We ran r2SCAN+rVV10 on pivalic acid adsorbed on amorphous SiO2 with 4.1 OH per nm² (1.45 nm² cell) (remark: not checked against measurements; one patch of a glass that a learned potential made; the slab has a lower form) and found that its E_ads of the molecule (negative = bound) is -1.32 eV.
When methoxo(methyl)bis(methylcyclopentadienyl)hafnium adsorbed on a full inhibitor layer of (dimethylamino)trimethylsilane (bound by SiMe3(NMe2) → SiC5H14N* + ½ H2; 1.9 per nm²), less one molecule per cell, on Ru(0001) (clean surface) (1.57 nm² supercell) is calculated with rev-vdW-DF2//r2SCAN+rVV10 (remark: not checked against measurements), the E_ads of the molecule (negative = bound) is -1.07 eV.
We ran rev-vdW-DF2//r2SCAN+rVV10 on MoCl5 adsorbed on a full inhibitor layer of acetylacetone (enol) (bound by Hacac + OH* → C5H7O2* + H2O; 3.0 per nm²), less one molecule per cell, on hydroxylated m-ZrO2(-111) with 4.5 bridging OH/nm² (1.33 nm² supercell) (remark: not checked against measurements; the reference layer relaxed to a lower form) and found that its E_ads of the molecule (negative = bound) is -0.66 eV.
When H2 adsorbed on β-Si3N4(0001) with 6.0 OH and 6.0 NH per nm², carrying the product of O-H* + MoCl5 → O-MoCl4* + HCl (1.50 nm² cell) is calculated with rev-vdW-DF2//r2SCAN+rVV10 (remark: not checked against measurements; the precursor's own reaction is doubtful; the slab has a lower form), the E_ads of the molecule (negative = bound) is -0.03 eV.
When tetrakis(dimethylamido)hafnium adsorbed on a full inhibitor layer of acetic acid (bound by AcOH → C2H3O2* + ½ H2; 7.4 per nm²) on W(110) (clean surface) (1.48 nm² supercell) is calculated with optB88-vdW//r2SCAN+rVV10 (remark: not checked against measurements), the E_ads of the molecule (negative = bound) is -0.77 eV.
We ran optB88-vdW//r2SCAN+rVV10 on tricarbonyl(trimethylenemethane)ruthenium adsorbed on a full inhibitor layer of trichloro(propyl)silane (bound by Si(nPr)Cl3 → SiC3H7Cl2* + Cl*; 2.0 per nm²) on Cu(111) (clean surface) (1.48 nm² supercell) (remark: not checked against measurements) and found that its E_ads of the molecule (negative = bound) is -0.68 eV.
When dimethylbis(methylcyclopentadienyl)hafnium adsorbed on amorphous TiO2 surface with an OH density of 4.1 nm⁻² (1.46 nm² supercell) is calculated with r2SCAN+rVV10 (remark: not checked against measurements; one patch of a glass that a learned potential made), the E_ads of the molecule (negative = bound) is -1.21 eV.
We ran ωB97M-V//r2SCAN+rVV10 on hexanethiol adsorbed on amorphous HfO2 with 6.7 OH per nm² (1.19 nm² cell) (remark: not checked against measurements; one patch of a glass that a learned potential made) and found that its E_ads of the molecule (negative = bound) is -1.33 eV.
When SiH4 adsorbed on dimerized Ge(100)-(2×1) surface saturated with one H atom per dimer atom (1.28 nm² supercell) is calculated with ωB97M-V//r2SCAN+rVV10 (remark: not checked against measurements), the E_ads of the molecule (negative = bound) is -0.28 eV.
When MoO2Cl2 adsorbed on a full inhibitor layer of ethanethiol (bound by EtSH + OH* → C2H5S* + H2O; 4.5 per nm²), less one molecule per cell, on amorphous Al2O3 with 7.2 OH per nm² (1.11 nm² cell) is calculated with ωB97M-V//r2SCAN+rVV10 (remark: not checked against measurements; one patch of a glass that a learned potential made; the slab has a lower form), the E_ads of the molecule (negative = bound) is -1.16 eV.
When tetrakis(dimethylamido)molybdenum adsorbed on a full inhibitor layer of aniline (bound by aniline → C6H6N* + ½ H2; 4.5 per nm²) on bare TiN(100) surface (1.78 nm² supercell) is calculated with r2SCAN+rVV10 (remark: not checked against measurements; its electronic state is in doubt), the E_ads of the molecule (negative = bound) is -0.66 eV.
When MoF6 adsorbed on amorphous MoO3 with 4.1 OH/nm² (model of the native oxide on Mo) (1.46 nm² supercell) is calculated with rev-vdW-DF2//r2SCAN+rVV10 (remark: not checked against measurements; one patch of a glass that a learned potential made), the E_ads of the molecule (negative = bound) is -0.17 eV.